First-principles data

crystal & symmetry & theory & effective hole mass along a direction tilted 2° from the c axis [m₀] & hole effective mass along b [m₀] & effective hole mass along a direction tilted 2° from the normal to the b–c plane [m₀] \\
\hline
VPbBr4 & C2/m & r2SCAN+U+rVV10 & 1.9 & 4.0 & 21 \\